Computed values

θ-Al<sub>2</sub>O<sub>3</sub>, Hf<sub>Al</sub>–Mg<sub>Al</sub>, charge +1, spin 1/2, on the Al site with 6 O at a mean 1.93 Å and the Al site with 6 O at a mean 1.93 Å, about C1 symmetry, nucleus: O with 3 Al at 1.76 to 1.89 Å, 2.93 Å from the atom with the most spin by DD-PBE0 on HSE06 geometries (remark: HSE06, which gave the structure, may spread the hole too far) -> isotropic hyperfine parameter a for ¹⁷O -5.81 MHz, ¹⁷O dipolar hyperfine coupling T (A∥ = a<sub>iso</sub> + 2T) -5.02 MHz, quadrupolar coupling constant χ of oxygen-17 2.61 MHz, spin density integrated over the atom's Voronoi cell 0.026 electrons
baddeleyite-type HfO<sub>2</sub>, N<sub>O</sub>–Sn<sub>Hf</sub>, charge +2, spin 1/2, on the O site with 3 Hf at a mean 2.08 Å, about C1 symmetry, nucleus: O with 3 Hf at 2.05 to 2.15 Å, 2.6 Å from the atom with the most spin by r2SCAN on HSE06 geometries (remark: in a test radical the isotropic part was over 25% off the all-electron value) -> isotropic hyperfine parameter a for ¹⁷O -8.53 MHz, ¹⁷O dipolar hyperfine coupling T (A∥ = a<sub>iso</sub> + 2T) -6.12 MHz